2H-SiC (space group P63mc), -4.5% uniaxial strain along [0001], other dimensions held / PBEsol / static dielectric constant: 10.5 [lab value: unstrained SiC (6H, P63mc): static permittivity 9.6 (298 K)]
Mg2Pd3Sb (space group P-3m1) / r2SCAN+SOC / density of states within about 0.2 eV of the Fermi level: 0.351 states/eV per atom
ordered GaP0.5As0.5 (space group P3m1), shear strain of +3.38% between the [11-20] and [1-100] directions / HSE06 / mean distance to the nearest neighbour: 2.392 Å / shortest distance from P to its first shell of neighbours: 2.376 Å / longest distance from P to its first shell of neighbours: 2.411 Å
Al3B3As4Sb2 (space group P3m1) / SCAN (remark: doubtful: it includes the strain energy of another functional's geometry) / formation energy: 0.07 eV/atom
NiPtMoTa (space group Pmmm) / PBEsol (remark: without LO-TO splitting) / highest zone-center phonon: 235 cm-1
ordered Cd0.25Hg0.5Zn0.25S (space group I-42m) / PBEsol / calculated smallest direct gap: 0.339 eV
MoSiB4 (space group Immm), fixed MoAlB4 cell / r2SCAN / density of states within about 0.2 eV of the Fermi level: 0.265 states/eV per atom / Drude plasma energy (mean over directions): 6.229 eV / resistivity times mean free path, ρλ (mean over directions): 9.925 10⁻¹⁶ Ω m²
ordered Cd0.5Zn0.5Se0.75Te0.25 (space group Pm) / HSE06 / calculated band gap: 1.64 eV
Ruddlesden–Popper Ti2Sr3O7 / GW (G0W0@r2SCAN) / calculated band gap: 3.73 eV [lab value: band gap 3.2 eV (layered perovskite)]
ZnAuCuGeSe4 (space group I-4) / LDA (remark: doubtful: it includes the strain energy of another functional's geometry) / formation energy: -0.23 eV/atom
AlCuNi2 (space group I4/mmm) / PBEsol / bulk modulus: 188 GPa
AgRb4H5 (space group R-3m) / r2SCAN+D3(BJ)-ATM / volume: 21.4 Å³/atom